{"compound": "Sc₂Ni₂Zn", "space_group": "Immm, No. 71", "method": "PBEsol+DMFT", "highest long-lived on-site d-electron moment in the paramagnetic (PM) phase [μ_B]": 0.020, "highest instantaneous on-site magnetic moment of the d electrons [μ_B]": 0.987, "mass enhancement m*/m": 1.081}
{"compound": "Ni3Au3Sn2", "space_group": "Pm", "method": "PET-OMat-S (machine-learned potential)", "lowest optical-branch frequency at the BZ center (negative for an imaginary mode) [1/cm]": 29.44}
{"compound": "CaNi₂As₂", "space_group": "P4/nmm, No. 129", "system": "-4.5% (001) biaxial strain, out-of-plane dimension fixed", "method": "TM", "remark": "doubtful: the k-mesh, or the interpolation on it, may be too coarse", "electronic density of states near the Fermi level (within about 0.2 eV) [states/eV per atom]": 0.549}
{"compound": "Ga3AlNSb3", "space_group": "R3m", "system": "on the lattice of Ga3AlNAs3", "method": "DFT (PBEsol)", "electronic density of states near the Fermi level (within about 0.2 eV) [states/eV per atom]": 0.228}
{"compound": "In₄Al₂N₃As₃", "space_group": "P3m1, No. 156", "system": "pressure: 3 GPa", "method": "DFT (PBEsol)", "volume [Å3/atom]": 18.8}
{"compound": "NaInO₂", "space_group": "R-3m, No. 166", "system": "uniaxial strain ε = -2.4% along [1-100]", "method": "PBEsol+D3(BJ)", "E_strained − E_unstrained [meV atom⁻¹]": 4.536, "axial stress under uniaxial loading (tensile positive) [GPa]": -4.944}
{"compound": "Fe₂PtAl₃", "space_group": "P4/mmm, No. 123", "method": "r2SCAN+rVV10", "remark": "doubtful: it includes the strain energy of another functional's geometry", "enthalpy of formation [eV per atom]": -0.45}
{"compound": "AuZnAs", "space_group": "P-43m, No. 215", "method": "r2SCAN+D4", "remark": "doubtful", "electronic density of states near the Fermi level (within about 0.4 eV) [states/eV per atom]": 0.415}
{"compound": "C3H12BN", "space_group": "R3m", "method": "CAM-B3LYP", "theoretical energy band gap [eV]": 11.20}
{"compound": "Co3Sn2Sb", "space_group": "P4/mmm", "method": "r2SCAN meta-GGA", "enthalpy of formation [eV per atom]": 0.33}
{"compound": "ThZrTiO₆", "space_group": "Cm, No. 8", "system": "uniaxial strain ε = -1.6% along [100]", "method": "MACE-MPA-0 (machine-learned potential)", "volume [Å3/atom]": 14.2}
{"compound": "ordered SrTe₀.₅Se₀.₅", "space_group": "P4/mmm, No. 123", "method": "r2SCAN+rVV10", "volume [Å3/atom]": 30.5}